With HSE06, we obtain for a neutral Ag interstitial in Sr2Pd3AgBi4 (P-4m2) (30-atom cell, from the pure elements) (remark: doubtful: it includes the strain energy of another functional's geometry) a defect formation energy of 0.83 eV.

With r2SCAN+rVV10, we obtain for a neutral H interstitial in Mo3VS6Se2 (P-6m2) (36-atom cell, from the pure elements) a defect formation energy of -0.04 eV.

With SCAN+rVV10, we obtain for a neutral Te monovacancy (site 4 of 6) in BiSc2SbTe6 (#8) (30-atom cell, from the pure elements) (remark: doubtful: it includes the strain energy of another functional's geometry) a defect formation energy of 2.57 eV.

With PBEsol, we obtain for a neutral S vacancy (site 2 of 4) in LiMoS2 (P-1) (32-atom cell, from the pure elements) a defect formation energy of 3.87 eV.

Calculations on a neutral interstitial H atom in CdSrSbBr (#166) (32-atom cell, from the pure elements) with MACE-MPA-0 (machine-learned potential) (remark: doubtful: it includes the strain energy of another functional's geometry) yield a defect formation energy of 0.87 eV.

Calculations on a neutral La vacancy (13-fold site) in La3ZnO (Imma) (30-atom cell, from the pure elements) with r2SCAN+rVV10 (remark: doubtful: a label or description may not fit the structure that was computed) yield a defect formation energy of 1.33 eV.

With vdW-DF2, we obtain for a neutral Y interstitial in CaYSeS (R3m) (28-atom cell, from the pure elements) (remark: doubtful: it includes the strain energy of another functional's geometry) a defect formation energy of 6.40 eV.

With PBEsol, we obtain for a neutral Rh monovacancy in Al8Rh2Ti (#71) (33-atom cell, from the pure elements) a defect formation energy of 3.53 eV.

Calculations on a neutral Al-on-Ir antisite in Al4Ni2CoIr (#107) (32-atom cell, from the pure elements) with r2SCAN yield a defect formation energy of 2.32 eV.

With MS-B86bl, we obtain for a neutral Ti monovacancy in Mn4WTi (#216) (24-atom cell, from the pure elements) (remark: doubtful: it includes the strain energy of another functional's geometry) a defect formation energy of 3.87 eV.

Calculations on a neutral Ba monovacancy (14-fold site) in GaAg5Ba6 (#12) (24-atom cell, from the pure elements) with PBEsol (remark: doubtful: the cell, or its vacuum, may be too small for this result) yield a defect formation energy of 0.89 eV.

With rVV10, we obtain for a neutral O monovacancy in zinc oxide (#61) (32-atom cell, Zn-rich) (remark: doubtful: it includes the strain energy of another functional's geometry) a defect formation energy of 0.34 eV.

With r2SCAN, we obtain for a neutral B monovacancy (site 2 of 3) in InB3N4 (#156) (32-atom cell, from the pure elements) a defect formation energy of 6.49 eV.

With LDA, we obtain for a neutral Ga monovacancy (site 1 of 4) in Ga4BAs5 (#160) (40-atom cell, from the pure elements) (remark: doubtful: it includes the strain energy of another functional's geometry) a defect formation energy of 2.76 eV.

With SevenNet-0 (machine-learned potential), we obtain for a neutral O vacancy (next to 2 Ti) in Ba3Ti2PbO9 (P-3m1) (30-atom cell, from the pure elements) a defect formation energy of 1.33 eV.

With r2SCAN+D3(BJ), we obtain for the neutral Sr self-interstitial in Ca3SrBa4 (#123) (32-atom cell, from the pure elements) a defect formation energy of 1.10 eV.

Calculations on a neutral Na-on-Sn antisite (3-fold site) in Sn2NaKCl6 (#146) (30-atom cell, from the pure elements) with PBEsol yield a defect formation energy of -1.04 eV.

Calculations on a neutral Al monovacancy (13-fold site) in Al4Ir3 (#166) (28-atom cell, Al-rich) with AM05 (remark: doubtful: it includes the strain energy of another functional's geometry) yield a defect formation energy of 3.70 eV.

With PET-OMat-S (machine-learned potential), we obtain for a neutral interstitial He atom in Si5C (#10) (24-atom cell, C-rich) a defect formation energy of 1.10 eV.

Calculations on a neutral Hf vacancy in HfTi2Ge2 (P4/mbm) (30-atom cell, from the pure elements) with r2SCAN yield a defect formation energy of 3.13 eV.

With r2SCAN+SOC, we obtain for a neutral Pd vacancy (4-fold site) in La2Pd3AgP4 (P-4m2) (40-atom cell, from the pure elements) a defect formation energy of 1.18 eV.

Calculations on the neutral Fr self-interstitial in Ni3Fr2S4 (#69) (36-atom cell, from the pure elements) with PBEsol yield a defect formation energy of 1.53 eV.

Calculations on a neutral W-on-Nb antisite in W2NbTaC3 (#160) (28-atom cell, from the pure elements) with PET-MAD-S 1.6 (machine-learned potential) yield a defect formation energy of 0.98 eV.

Calculations on a neutral Pt-on-Rh antisite (site 2 of 3) in PtRh6Mn (#47) (32-atom cell, from the pure elements) with PET-OMat-S (machine-learned potential) yield a defect formation energy of -0.18 eV.